{"formula": "WSi2", "sg": "I4/mmm, tetragonal", "case": "substitutional Au on the W site (Au(W))", "xc": "RPBE on r²SCAN geometries", "remark": "not checked against measurements; may not be converged with the cell's size", "defect formation energy of dissolved Au, chemical potentials fixed by bulk Au and bulk W [eV]": 3.69}
{"formula": "the bcc W(110) / about 7 Å of melt-quenched WO2 / bcc W(110) junction", "case": "the lowest in energy of 3 small samples, listed from the bottom up, close-packed rows parallel", "xc": "PBEsol + Landauer transport", "remark": "the same calculation in r2SCAN missed its lab check on sharp joins of pure metals; a learned potential made the glass; the film has reacted with the leads", "specific resistance, ↑ spin channel only [fΩ m²]": 16.6, "RA of the spin-down channel alone [fΩ m²]": 14.4}
{"formula": "InGaZnO4 in the amorphous phase", "case": "nearest metal to an H on metal at interstitial H (charge -1)", "xc": "LAK ΔSCF on r²SCAN geometries", "remark": "not checked against measurements; a learned potential made the glass; without the cell's charged background, about 0.2 eV higher per unit of positive charge; some sites include a lasting rearrangement of the glass; most sites probably have a lower form", "mean In 3d core-level binding-energy shift over 16 In sites (relative to the In mean in the defect-free film) [eV]": -0.05, "minimum In 3d core-level binding-energy shift over 16 In sites (relative to the In mean in the defect-free film) [eV]": -0.49, "highest indium 3d binding-energy shift among the 16 sites occupied by indium, with that element's mean in the defect-free film taken as zero [eV]": 0.24, "average In 3d binding energy of the 8 sites bonded to 4 O and 1 H minus the average for In in the defect-free film [eV]": 0.04, "average In 3d binding energy of the 8 sites bonded to 5 O and 1 H minus the average for In in the defect-free film [eV]": -0.13, "mean Zn 2p core-level binding-energy shift over 30 Zn sites (relative to the Zn mean in the defect-free film) [eV]": -0.06}
{"formula": "reactant complex of the gas-phase reaction Al(CH3CH(CH3)O)(CH3)2 + Si(OH)2(OSiH3)2 → Al(OSi(OH)(OSiH3)2)(CH3)2 + CH3CH(CH3)OH", "case": "singlet; second reactant: a molecular model of a geminal silanol; surface modeled: silica", "xc": "ωB97M-V//ωB97X-D3(BJ)", "remark": "not checked against measurements", "H_rel (298 K, separated reactants as zero) [kJ mol⁻¹]": -107.0}
{"formula": "hydroxyl-covered monoclinic HfO2(-111) with OH densities of 2.3 nm⁻² (terminal) and 2.3 nm⁻² (bridging)", "case": "surface Hf atom (bonded to 6 O, and to N of the adsorbate; 1.6 Å below the adsorbate-free surface's top heavy atom) beside intact adsorbed imidazole, surface coverage 0.76 nm⁻²", "xc": "PBEsol ΔSCF on r²SCAN+rVV10 geometries", "remark": "its lab check passed, but had no case like this; less sure for a transition metal in a compound", "Hf 4f7/2 core-level shift with respect to the substrate line [eV]": 0.17}
{"formula": "molybdenum growth on Mo(110) by thermal ALD with sequential pulses of Mo((CH3)3CN)2Cl2 and NH3", "case": "doses: 10 Pa for 2 s then 100 Pa for 10 s, with 5 s purges", "xc": "a mean-field microkinetic model on rev-vdW-DF2 (worse than guessing on published processes)", "remark": "this model missed its lab check; the model has no sink for the precursor's carbon, so any that stays limits growth; no growth of Mo, with solid C favoured; that may be false, as this functional puts deposition too far uphill", "net Mo deposition per ALD cycle at 100 °C [atoms/nm²]": 0.00, "net Mo deposition per ALD cycle at 200 °C [atoms/nm²]": 0.00, "net Mo deposition per ALD cycle at 300 °C [atoms/nm²]": 0.00, "net Mo deposition per ALD cycle at 400 °C [atoms/nm²]": 0.00}
{"formula": "the gas-phase reaction AlH2(N(CH3)2) → AlH2(CH3NCH2) + H", "xc": "a collision-limit estimate on r²SCAN-D4//PBE0-D3(BJ) with Lindemann falloff", "remark": "not checked against measurements", "lg(k_upper / s⁻¹) at 300 °C, 100 Pa of N2": -15.0}
{"formula": "reaction Ir(Me-amd)(CO)2(g) + 1/2 O3(g) → Ir(s) + CH3NC(CH3)NCH2(g) + 2 CO(g) + 1/2 O2(g) + 1/2 H2O(g)", "case": "Me-amd: N,N'-dimethylacetamidinate", "xc": "ωB97M-V with measured sublimation enthalpies", "remark": "this method missed its lab check", "heat of reaction at 298 K (ΔH) [eV]": -0.49}
{"formula": "aqueous reaction H3PO4 + Ga(OH)2(OGa(OH)2(H2O))(H2O) → P(O)(OH)2(OGa(OH)2(H2O)) + Ga(OH)3(H2O)", "case": "undissociated solutes at 1 mol L⁻¹ in pure water, no explicit solvent molecules", "xc": "PBE0-D3(BJ)/SMD//B3LYP-D4", "remark": "checked against only a few measurements", "Gibbs free energy of reaction at 25 °C [kJ mol⁻¹]": 4.0}
{"formula": "diamond cubic Si", "sg": "Fd-3m", "case": "Pt on Si's site next to interstitial O, charge +1, spin 1/2, about Cs symmetry, nucleus: O with 2 Si at 1.61 to 1.62 Å, part of the defect, 2.99 Å from the atom with the most spin", "xc": "r²SCAN on HSE06 geometries", "remark": "probably depends on the cell's size", "¹⁷O nuclear quadrupole coupling e²Qq/h [MHz]": -4.96, "net spin within the atom's Voronoi cell [electrons]": 0.007}
{"formula": "β-Ga2O3", "sg": "C2/m", "case": "Ge on Ga's site, tetrahedral Ga site, charge +1, no free-carrier scattering, 1e20 defects/cm³, axes b < c < a", "xc": "HSE06 (partly with r²SCAN force constants) + T-matrix and Boltzmann transport", "remark": "the same calculation in r2SCAN missed its lab check on dopants that give free carriers; the defect's scattering is probably a little low", "lattice thermal conductivity κ_lat in the [100] direction at 300 K [W m⁻¹ K⁻¹]": 12.0, "κ_L along b at 300 K [W m⁻¹ K⁻¹]": 19.2, "lattice thermal conductivity perpendicular to the ab plane at 300 K [W m⁻¹ K⁻¹]": 16.1}
{"formula": "free-standing monolayer SnS (puckered)", "xc": "rev-vdW-DF2", "remark": "such values missed their lab check", "VBM w.r.t. vacuum [eV]": -4.79}
{"formula": "copper cluster containing 4 atoms, supported on silver(111)", "case": "lowest-energy structure found, unreacted with the surface", "xc": "RPBE", "remark": "the same calculation in r2SCAN+rVV10 missed its lab check", "island binding energy per atom with respect to well-separated adatoms (> 0 if bound) [eV]": 0.31, "energy cost of splitting off one atom as an isolated adatom [eV]": 0.57, "ΔE per atom relative to bulk metal [eV]": 0.78, "mean adsorption energy per atom relative to free atoms (positive = exothermic) [eV]": 2.26, "E_frag (2 + 2 atoms, fragments adsorbed) [eV]": 0.85}
{"formula": "amorphous InGaZnO_x (In/Ga/Zn molar ratio 4/2/3)", "case": "O atom (bonded to 1 Ga and 2 Zn; 2.65 Å from the defect) at interstitial H (charge -1; as H on metal; nearest metals Zn at 1.7 Å, In at 2.0 Å, Zn at 2.4 Å, Ga at 3.2 Å and In at 3.2 Å)", "xc": "DFT (r2SCAN)", "remark": "not checked against measurements; a learned potential made the glass; usually not the lowest form at this charge; without the cell's charged background, about 0.2 eV higher per unit of positive charge; with the core hole its sign may differ", "ΔE_B(O 1s, initial state) with respect to the pristine-film O average [eV]": -0.67, "initial-state oxygen 1s core-electron binding energy minus that of the same atom without the defect [eV]": -0.29}
{"formula": "lone lithium atom on a free-standing one-layer 1H-MoSe2 membrane with one missing Se atom in the top face", "case": "as adsorbed, incident from above, supercell with 80 atoms in the sheet", "xc": "r²SCAN+rVV10", "E_HOMO vs. vacuum level on the side with the atom [eV]": -4.82, "lowest unoccupied molecular orbital (LUMO) energy with respect to the vacuum on the atom's side of the sheet [eV]": -4.20}
{"formula": "one Bi interstitial in organosilicate glass (SiCOH) with one CH3 per Si", "case": "charge q = +1, E_F − E_VBM = E_g/2, mean of the per-cell minimum-energy sites", "xc": "DFT (r2SCAN)", "remark": "not checked against measurements; the glass is a bond-switching model", "solution energy referenced to bulk Bi [eV]": 3.11, "insertion energy relative to an isolated Bi atom [eV]": 0.83}
{"formula": "otherwise clean Ge(001)-2×1 under −1.5% in-plane strain", "case": "reaction Cl* + H* → HCl(g) (recombinative desorption) at the two atoms of one dimer (Ge-Cl and Ge-H), 2.48 nm² surface cell", "xc": "r²SCAN+rVV10", "zero-point correction to the activation barrier [eV]": -0.07, "change in zero-point energy on reaction to the separated products [eV]": -0.06}
{"formula": "cubic Sc2O3", "sg": "Ia-3", "case": "F on O's site, in its lowest form at each charge", "xc": "DFT (r2SCAN)", "remark": "not checked against measurements", "algebraically smallest eigenvalue of P_ij, the elastic dipole tensor, in the -1 charge state with E_F at the valence-band edge (positive if the crystal expands) [eV]": 5.4, "P_2 (principal elastic dipole components ordered P_1 ≤ P_2 ≤ P_3, positive = expansive), q = -1, E_F = E_VBM [eV]": 8.1, "highest principal component of the elastic dipole tensor, P_max (charge state -1, Fermi level at the valence band maximum, positive for expansion of the host) [eV]": 9.6}
{"formula": "(001)-oriented monoclinic HfO2 on amorphous SiO2", "case": "O atom (bonded to 1 H at 0.97 Å and 2 Hf at 2.12 to 2.15 Å; bonded to the added H; 0.6 Å into the monoclinic HfO2 from the interface) at an O vacancy with added 2 H (charge +2; 0.9 Å into the monoclinic HfO2 from the interface) in a stack", "xc": "HSE06 ΔSCF", "remark": "atoms' shifts narrowly missed their lab check; one small model of the interface", "O 1s binding energy shift with respect to the same atom without the defect [eV]": 3.13}
{"formula": "single gas-phase pair of neutral H and Ti atoms", "case": "spin treatment: unrestricted, state: lowest found", "xc": "scalar-relativistic r²SCAN", "⟨S²⟩(R = 1.2 Å)": 3.76, "⟨S²⟩(R = 1.3 Å)": 3.76, "⟨S²⟩(R = 1.4 Å)": 3.76}
{"formula": "Si(001)–SiO2 interface model 2", "case": "Si atom (bonded to 1 F at 1.58 Å and 3 O at 1.60 to 1.62 Å; bonded to the added F; 2.5 Å into the amorphous SiO2 from the interface) at an O vacancy with added 2 F (charge 0; 0.4 Å into the amorphous SiO2 from the interface) in a stack", "xc": "HSE06 ΔSCF", "remark": "atoms' shifts narrowly missed their lab check; one small model of the interface; the frozen core made Si's shifts 12% too large in test molecules", "Si 2p binding energy shift with respect to the same atom without the defect [eV]": 0.44}
{"formula": "amorphous SiO2 with 4.1 OH per nm²", "case": "bis(cyclopentadienyl)dimethylhafnium adsorbed on a full inhibitor layer of acetic acid (bound by AcOH + OH* → C2H3O2* + H2O; 3.4 per nm²), less one molecule per cell,, 1.45 nm² cell", "xc": "HSE06-D3(BJ)//r²SCAN+rVV10", "remark": "not checked against measurements; one patch of a glass that a learned potential made; the slab has a lower form", "molecular adsorption energy, E(surface + molecule) − E(surface) − E(molecule) [eV]": -0.85}
{"formula": "one Al atom on free-standing monolayer 1H-MoS2 with a 21.8° tilt boundary of pentagons and heptagons, with S-S bonds", "xc": "r²SCAN+rVV10", "remark": "not checked against measurements; the highest hop lies on one face, not in the crossing; leaving the opening costs more", "cross-layer diffusion barrier from the global-minimum site [eV]": 1.74}
{"formula": "NbS3-HP", "sg": "P21/m, monoclinic", "case": "at the r2SCAN equilibrium geometry, lattice constants ordered b < a < c", "xc": "PBEsol + Boltzmann transport with a constant relaxation time", "remark": "the same calculation in r2SCAN missed its lab check on Hall coefficients for a constant mean free path; without dispersion, so weakly bound layers or chains may lie too far apart; a component's sign depends on the scattering that is assumed; so anisotropic that a polycrystal's value can lie far from the mean; numerically unsure, as it hardly conducts in one direction", "direction-averaged ordinary low-field Hall coefficient R_H at 295 K (negative for electrons) [×10⁻¹⁰ m³/C]": -33.2}
{"formula": "HfO2:Ca (Pca2₁, 3.12% cation-site substitution, 1.56% of O sites vacant for charge balance)", "case": "film orientation (001), biaxial strain -2%, alloy model: one Hf31CaO63 SQS, domain state: single, tensor axes: 1 = long axis, 3 = P direction from the fluorite reference", "xc": "DFT (LDA)", "remark": "not checked against measurements", "effective piezoelectric coefficient d33,f of a clamped film along the film normal [pm/V]": -2.00}
{"formula": "gas-phase dissociative ionization e⁻ + GaEtCl → GaCl⁺ + C2H5 + 2 e⁻", "xc": "PBE0-D3(BJ)//ωB97X-D3(BJ)", "remark": "not checked against measurements", "E_th (thermochemical, 0 K) [eV]": 10.53}
{"formula": "gas-phase reaction WFCl5 → WCl5 + F", "xc": "ωB97M(2)//PBE0-D3(BJ)", "remark": "spin-orbit coupling is treated only roughly", "bond-breaking enthalpy at 298 K [kJ mol⁻¹]": 362.6}
{"formula": "gas-phase conversion of GeH4 to GeH3Cl via protonolysis by HCl with release of H2", "xc": "transition-state theory with Eckart tunneling on PBE0-D3(BJ)//ωB97X-D3(BJ)", "remark": "the same calculation in ωB97M-V missed its lab check on rates", "log₁₀[k_∞(100 °C)/(cm³ molec⁻¹ s⁻¹)]": -33.4, "log₁₀[k_∞(200 °C)/(cm³ molec⁻¹ s⁻¹)]": -28.8, "log₁₀[k_∞(300 °C)/(cm³ molec⁻¹ s⁻¹)]": -25.8, "log₁₀[k_∞(400 °C)/(cm³ molec⁻¹ s⁻¹)]": -23.6}
{"formula": "gaseous Si(NHSiMe3)⁻", "case": "anion of: (trimethylsilylamido)silicon", "xc": "ωB97M-V//ωB97X-D3(BJ)", "remark": "a ground state's spin is unsure", "ground-state spin multiplicity (2S + 1)": 3}
{"formula": "In-Zn-O in the amorphous phase (In:Zn at. ratio 1:3)", "case": "Zn atom (neighbours O at 1.94, 2.00 and 2.00 Å; nearest metal Zn at 2.84 Å; 1.94 Å from the defect) with the most spin in its sphere at an O vacancy (charge +1; the missing O was bonded to 1 In and 3 Zn; nearest metals Zn at 1.9 Å, Zn at 2.0 Å, Zn at 2.1 Å, In at 2.2 Å and Zn at 3.1 Å)", "xc": "LAK on r²SCAN geometries", "remark": "not checked against measurements; a learned potential made the glass; it may ionize in a larger cell; the isotropic part lacks core polarization; this form is never the stable one in HSE06", "isotropic ⁶⁷Zn hyperfine coupling constant [MHz]": 276, "principal ⁶⁷Zn HFCC (smallest in magnitude) [MHz]": 266, "⁶⁷Zn hyperfine tensor eigenvalue of second-largest magnitude [MHz]": 267, "⁶⁷Zn hyperfine coupling A_zz (largest-magnitude principal value) [MHz]": 296}
{"formula": "gas-phase reaction Ga(NEtMe)3 → GaH(NEtMe)2 + MeN=CHMe", "xc": "ωB97M(2)//PBE0-D3(BJ)", "remark": "not checked against measurements", "single-step enthalpy barrier at 298 K [kJ mol⁻¹]": 162.9}
{"formula": "the gas-phase ligand exchange AlCl3 + SiH(CH3)3 → AlHCl2 + SiCl(CH3)3", "xc": "PBE0-D3(BJ)//ωB97X-D3(BJ)", "remark": "not checked against measurements; the saddle lies below the separated products", "enthalpy of the singlet transition state relative to the separated reactants at 298 K [kJ mol⁻¹]": 28.0}